DFT results

[SevenNet-l3i5 (machine-learned potential)] monoclinic MgCdZn₂O₄ [P2/m]: mixing energy relative to MgZnO₂ and CdZnO₂ in the R3̄m structure = 42.75 meV/atom